Calculated properties

Compound, System, Method, Product-state bond length of the newly formed Al–N bond [Å]
"AlN(10-10), with one NH2 on each top Al and one H on each top N", "reaction N-H* + AlCl3 → N-AlCl2* + HCl (first ligand exchange), 0.93 nm² cell", r2SCAN+rVV10, 1.80